{"compound": "a-SiO2 surface with an areal OH density of 4.1 × 10¹⁴ cm⁻²", "system": "reaction O-SiH2Me* + H2O → O-SiHMe(OH)* + H2 (co-reactant's ligand exchange; following O-H* + SiH3Me → O-SiH2Me* + H2; the grafted Si is bonded to one O of the surface), lateral cell size 1.45 nm²", "method": "transition-state theory on rev-vdW-DF2//r2SCAN+rVV10", "remark": "r2SCAN+rVV10 missed its lab check on barriers; one patch of a glass that a learned potential made", "log10 reaction rate (s⁻¹ per free site, from the gas, 1 Torr, 100 °C)": -6.9, "log10 reaction rate (s⁻¹ per free site, from the gas, 1 Torr, 200 °C)": -5.4, "log10 reaction rate (s⁻¹ per free site, from the gas, 1 Torr, 300 °C)": -4.4, "log10 reaction rate (s⁻¹ per free site, from the gas, 1 Torr, 400 °C)": -3.7, "log10 of the first-order rate constant in s⁻¹ for barrier crossing from the adsorbed state at 100 °C": -4.1, "log10 of the first-order rate constant in s⁻¹ for barrier crossing from the adsorbed state at 200 °C": -1.0}
{"compound": "H/Si(111) at a coverage of one H on every top-layer Si atom", "system": "etch step (*Si)GeBr3 + HBr(g) → *SiH + GeBr4(g) (HBr breaking the last Ge-Si back bond), 1.15 nm² slab model", "method": "transition-state theory on r2SCAN+rVV10", "remark": "this method missed its lab check on barriers", "log10 reaction rate (s⁻¹ per free site, from gas, 1 Torr, 25 °C)": -28.2, "log10 reaction rate (s⁻¹ per free site, from gas, 1 Torr, 250 °C)": -14.8, "log10 reaction rate (s⁻¹ per free site, from gas, 1 Torr, 600 °C)": -7.6, "base-10 logarithm of the first-order rate constant in s⁻¹ for reaction of the adsorbed reactant at 25 °C": -22.4, "base-10 logarithm of the first-order rate constant in s⁻¹ for reaction of the adsorbed reactant at 250 °C": -7.6}
{"compound": "hydrogen-covered Si(001) with a (2×1) reconstruction", "system": "reaction CH3(g) + H* → CH4(g) (abstraction by a radical) at a surface Ge atom next to Ge, lateral cell size 2.36 nm²", "method": "transition-state theory on r2SCAN+rVV10", "remark": "this method missed its lab check on barriers", "log10 reaction rate (s⁻¹ per free site, from the gas, 1 Torr, 400 °C)": 4.8, "log10 reaction rate (s⁻¹ per free site, from the gas, 1 Torr, 600 °C)": 4.8, "log10 reaction rate (s⁻¹ per free site, from the gas, 1 Torr, 800 °C)": 4.9}
{"compound": "Ge(001)-(2×1):H surface, apart from the reacting sites", "system": "reaction AsCl3(g) → AsCl2* + Cl* (dissociative adsorption) at the two atoms of one dimer (bare Ge and bare Ge), lateral cell area of 2.56 nm²", "method": "transition-state theory on HSE06-D3(BJ)//r2SCAN+rVV10 with a ωB97M-V cluster correction", "remark": "r2SCAN+rVV10 missed its lab check on barriers; a barrierless path may exist", "base-10 logarithm of the per-site rate (s⁻¹, per free site) of barrier crossing from the gas at 1 Torr and 300 °C": 4.3, "base-10 logarithm of the per-site rate (s⁻¹, per free site) of barrier crossing from the gas at 1 Torr and 400 °C": 3.9, "base-10 logarithm of the per-site rate (s⁻¹, per free site) of barrier crossing from the gas at 1 Torr and 500 °C": 3.5, "log₁₀ of the first-order rate constant for reaction from the adsorbed state, in s⁻¹, at 300 °C": 11.0, "log₁₀ of the first-order rate constant for reaction from the adsorbed state, in s⁻¹, at 400 °C": 11.2, "log₁₀ of the first-order rate constant for reaction from the adsorbed state, in s⁻¹, at 500 °C": 11.4}
{"compound": "β-Si3N4(0001) with mixed NH2 (6.0 per nm²) and NH (6.0 per nm²) termination", "system": "reaction N-Si(SiCl3)Cl2* + N2H4 → N-Si(SiCl3)Cl(NHNH2)* + HCl (co-reactant's ligand exchange; following N-H* + Si2Cl6 → N-Si(SiCl3)Cl2* + HCl; the grafted Si is bonded to one NH of the surface; SiCl3 = trichlorosilyl), lateral cell area of 1.50 nm²", "method": "transition-state theory on ωB97M-V//r2SCAN+rVV10 with a CCSD(T) cluster correction", "remark": "r2SCAN+rVV10 missed its lab check on barriers; a higher saddle may lie on the way; the products lie above the transition state", "base-10 logarithm of the per-site rate (s⁻¹, per free site) of barrier crossing from the gas at 1 Torr and 100 °C": -1.0, "base-10 logarithm of the per-site rate (s⁻¹, per free site) of barrier crossing from the gas at 1 Torr and 200 °C": -0.4, "base-10 logarithm of the per-site rate (s⁻¹, per free site) of barrier crossing from the gas at 1 Torr and 300 °C": 0.0, "base-10 logarithm of the per-site rate (s⁻¹, per free site) of barrier crossing from the gas at 1 Torr and 400 °C": 0.3, "log₁₀ of the first-order rate constant for reaction from the adsorbed state, in s⁻¹, at 100 °C": 2.9, "log₁₀ of the first-order rate constant for reaction from the adsorbed state, in s⁻¹, at 200 °C": 5.3}
{"compound": "clean (110) surface of GaAs strained in-plane by −3.0%", "system": "reaction PH3(g) → PH2* + H* (dissociative adsorption; PH2 goes to the Ga atom and H to the As atom) at two bonded surface atoms (bare Ga and bare As), lateral cell area of 1.27 nm²", "method": "transition-state theory on RPBE//r2SCAN+rVV10", "remark": "r2SCAN+rVV10 missed its lab check on barriers", "base-10 logarithm of the per-site rate (s⁻¹, per free site) of barrier crossing from the gas at 1 Torr and 400 °C": -7.2, "base-10 logarithm of the per-site rate (s⁻¹, per free site) of barrier crossing from the gas at 1 Torr and 550 °C": -5.4, "base-10 logarithm of the per-site rate (s⁻¹, per free site) of barrier crossing from the gas at 1 Torr and 700 °C": -4.1}
{"compound": "bare InAs(111)B-(2×2)", "system": "reaction H2O(g) → OH* + H* (dissociative adsorption) at two atoms of one trimer (bare As and bare As), lateral cell area of 1.92 nm²", "method": "transition-state theory on rev-vdW-DF2//r2SCAN+rVV10", "remark": "r2SCAN+rVV10 missed its lab check on barriers", "base-10 logarithm of the per-site rate (s⁻¹, per free site) of barrier crossing from the gas at 1 Torr and 400 °C": -5.7, "base-10 logarithm of the per-site rate (s⁻¹, per free site) of barrier crossing from the gas at 1 Torr and 550 °C": -4.1, "base-10 logarithm of the per-site rate (s⁻¹, per free site) of barrier crossing from the gas at 1 Torr and 700 °C": -3.0}
{"compound": "α-Al2O3(0001) slab with a fluorinated surface holding 10.2 F per nm²", "system": "ligand transfer F* + SiCl4 → Cl* + SiFCl3, which hands Cl to a top Al atom (originally bonded to 2 O and 2 F; already with 1 Cl in place of as many F), A = 1.37 nm² per surface cell", "method": "transition-state theory on r2SCAN+rVV10", "remark": "this method missed its lab check on barriers; a lower path may exist; the products lie above the transition state; the starting surface has a lower form", "log10 of the rate per empty site in s⁻¹ for gas-phase reactant at 1 Torr crossing the barrier at 150 °C": -16.0, "log10 of the rate per empty site in s⁻¹ for gas-phase reactant at 1 Torr crossing the barrier at 250 °C": -12.8, "log10 of the rate per empty site in s⁻¹ for gas-phase reactant at 1 Torr crossing the barrier at 350 °C": -10.6, "log10 of the first-order rate constant in s⁻¹ for reaction of the adsorbed reactant at 150 °C": -8.9, "log10 of the first-order rate constant in s⁻¹ for reaction of the adsorbed reactant at 250 °C": -5.0, "log10 of the first-order rate constant in s⁻¹ for reaction of the adsorbed reactant at 350 °C": -2.4}
{"compound": "otherwise clean (110)-oriented InSb surface", "system": "reaction H2(g) + CH3* → H* + CH4(g) (exchange with a surface group; the molecule's H atom bonds to the surface group's C atom, and the rest of the molecule stays on the surface) at a surface In atom, neighbouring Sb site occupied by H, cell area 1.80 nm²", "method": "transition-state theory on ωB97M-V//r2SCAN+rVV10", "remark": "not checked against measurements", "base-10 logarithm of the per-site rate (s⁻¹, per free site) of barrier crossing from the gas at 1 Torr and 300 °C": -10.9, "base-10 logarithm of the per-site rate (s⁻¹, per free site) of barrier crossing from the gas at 1 Torr and 400 °C": -8.8, "base-10 logarithm of the per-site rate (s⁻¹, per free site) of barrier crossing from the gas at 1 Torr and 500 °C": -7.3}
{"compound": "hydrogen-covered germanium (001) 2×1 surface", "system": "reaction Si2H6(g) + H* → SiH3* + SiH4(g) (exchange with a surface group; the molecule's Si atom gives one of its own H atoms to the leaving group, and takes the surface's) at a surface Sn atom next to Ge, lateral cell area of 2.56 nm²", "method": "transition-state theory on ωB97M-V//r2SCAN+rVV10", "remark": "not checked against measurements", "base-10 logarithm of the per-site rate (s⁻¹, per free site) of barrier crossing from the gas at 1 Torr and 300 °C": -10.6, "base-10 logarithm of the per-site rate (s⁻¹, per free site) of barrier crossing from the gas at 1 Torr and 400 °C": -8.6, "base-10 logarithm of the per-site rate (s⁻¹, per free site) of barrier crossing from the gas at 1 Torr and 500 °C": -7.2, "log₁₀ of the first-order rate constant for reaction from the adsorbed state, in s⁻¹, at 300 °C": -3.7, "log₁₀ of the first-order rate constant for reaction from the adsorbed state, in s⁻¹, at 400 °C": -1.2, "log₁₀ of the first-order rate constant for reaction from the adsorbed state, in s⁻¹, at 500 °C": 0.6}
{"compound": "fluorinated (-111) surface of monoclinic ZrO2 with 18.0 F atoms per nm²", "system": "ligand transfer F* + HCOOH → HCOO* + HF, which hands HCOO to a top Zr atom (originally bonded to 5 F and 3 O), A = 1.33 nm² per surface cell", "method": "transition-state theory on ωB97M-V//r2SCAN+rVV10", "remark": "r2SCAN+rVV10 missed its lab check on barriers; the products lie above the transition state; the starting site has a lower form; the surface is metastable, as it has a lower form", "log10 of the rate per empty site in s⁻¹ for gas-phase reactant at 1 Torr crossing the barrier at 250 °C": 3.5, "log10 of the rate per empty site in s⁻¹ for gas-phase reactant at 1 Torr crossing the barrier at 350 °C": 3.0, "log10 of the first-order rate constant in s⁻¹ for reaction of the adsorbed reactant at 150 °C": 2.6, "log10 of the first-order rate constant in s⁻¹ for reaction of the adsorbed reactant at 250 °C": 4.4, "log10 of the first-order rate constant in s⁻¹ for reaction of the adsorbed reactant at 350 °C": 5.7}
{"compound": "H-covered AlN(0001)-2×2 with N adatoms", "system": "reaction H(g) + H* → H2(g) (abstraction by a radical) at a surface N adatom, 1.00 nm² cell", "method": "transition-state theory on RPBE//r2SCAN+rVV10", "remark": "r2SCAN+rVV10 missed its lab check on barriers", "base-10 logarithm of the per-site rate (s⁻¹, per free site) of barrier crossing from the gas at 1 Torr and 1100 °C": 4.2, "base-10 logarithm of the per-site rate (s⁻¹, per free site) of barrier crossing from the gas at 1 Torr and 1350 °C": 4.5, "base-10 logarithm of the per-site rate (s⁻¹, per free site) of barrier crossing from the gas at 1 Torr and 1600 °C": 4.7}
{"compound": "OH-terminated 4H-SiC(0001) with one OH per surface Si", "system": "reaction O-H* + AlMe3 → O-AlMe2* + CH4 (first ligand exchange), lateral cell size 0.98 nm²", "method": "transition-state theory on rev-vdW-DF2//r2SCAN+rVV10", "remark": "r2SCAN+rVV10 missed its lab check on barriers; a lower path may exist; on the hexagonally stacked one of this polytype's two terraces", "log10 reaction rate (s⁻¹ per free site, from the gas, 1 Torr, 100 °C)": 2.5, "log10 reaction rate (s⁻¹ per free site, from the gas, 1 Torr, 200 °C)": 1.7, "log10 reaction rate (s⁻¹ per free site, from the gas, 1 Torr, 300 °C)": 1.2, "log10 reaction rate (s⁻¹ per free site, from the gas, 1 Torr, 400 °C)": 0.8, "log10 of the first-order rate constant in s⁻¹ for barrier crossing from the adsorbed state at 100 °C": 8.0, "log10 of the first-order rate constant in s⁻¹ for barrier crossing from the adsorbed state at 200 °C": 8.9}
{"compound": "otherwise H-terminated diamond (111) surface", "system": "reaction H(g) + F* → HF(g) (abstraction by a radical) at a surface C atom, neighbouring C site occupied by H, cell area 0.88 nm²", "method": "transition-state theory on ωB97M-V//r2SCAN+rVV10", "remark": "r2SCAN+rVV10 missed its lab check on barriers", "base-10 logarithm of the per-site rate (s⁻¹, per free site) of barrier crossing from the gas at 1 Torr and 700 °C": 0.4, "base-10 logarithm of the per-site rate (s⁻¹, per free site) of barrier crossing from the gas at 1 Torr and 900 °C": 1.4, "base-10 logarithm of the per-site rate (s⁻¹, per free site) of barrier crossing from the gas at 1 Torr and 1100 °C": 2.1}
{"compound": "LiF (100)", "system": "ligand transfer F* + SOCl2 → Cl* + SOFCl, which hands Cl to a top Li atom (originally bonded to 5 F), A = 1.18 nm² per surface cell", "method": "transition-state theory on HSE06-D3(BJ)//r2SCAN+rVV10", "remark": "r2SCAN+rVV10 missed its lab check on barriers; a lower path may exist; this method's largest rise lies between other states", "log10 of the rate per empty site in s⁻¹ for gas-phase reactant at 1 Torr crossing the barrier at 150 °C": -7.2, "log10 of the rate per empty site in s⁻¹ for gas-phase reactant at 1 Torr crossing the barrier at 250 °C": -5.7, "log10 of the rate per empty site in s⁻¹ for gas-phase reactant at 1 Torr crossing the barrier at 350 °C": -4.7, "log10 of the first-order rate constant in s⁻¹ for reaction of the adsorbed reactant at 150 °C": -1.6, "log10 of the first-order rate constant in s⁻¹ for reaction of the adsorbed reactant at 250 °C": 1.0, "log10 of the first-order rate constant in s⁻¹ for reaction of the adsorbed reactant at 350 °C": 2.8}
{"compound": "uncovered monoclinic HfO2 (001)", "system": "etch step CF3I(g) → CF3 (on 1 O) + I (on 2 Hf), with the surface's O-Hf and Hf-O formed, and O-Hf and Hf-O parted (CF3I breaking its C-I bond), A = 1.06 nm² per surface cell", "method": "transition-state theory on HSE06-D3(BJ)//r2SCAN+rVV10", "remark": "not checked against measurements; the surface is metastable, as it has a lower form", "log10 of the rate per empty site in s⁻¹ for gas-phase reactant at 1 Torr crossing the barrier at 250 °C": -10.0, "log10 of the rate per empty site in s⁻¹ for gas-phase reactant at 1 Torr crossing the barrier at 600 °C": -5.5, "log10 of the first-order rate constant in s⁻¹ for reaction of the adsorbed reactant at 25 °C": -19.2, "log10 of the first-order rate constant in s⁻¹ for reaction of the adsorbed reactant at 250 °C": -5.7, "log10 of the first-order rate constant in s⁻¹ for reaction of the adsorbed reactant at 600 °C": 1.6}
{"compound": "otherwise clean InN(10-10)", "system": "reaction H2(g) + Cl* → H* + HCl(g) (exchange with a surface group; the molecule's H atom bonds to the surface group's Cl atom, and the rest of the molecule stays on the surface) at a surface In atom, a neighbouring N bears H, 1.61 nm² cell", "method": "transition-state theory on HSE06-D3(BJ)//r2SCAN+rVV10", "remark": "not checked against measurements; the products lie above the transition state; the saddle may be that of another motion", "base-10 logarithm of the per-site rate (s⁻¹, per free site) of barrier crossing from the gas at 1 Torr and 400 °C": -3.8, "base-10 logarithm of the per-site rate (s⁻¹, per free site) of barrier crossing from the gas at 1 Torr and 550 °C": -2.4, "base-10 logarithm of the per-site rate (s⁻¹, per free site) of barrier crossing from the gas at 1 Torr and 700 °C": -1.4}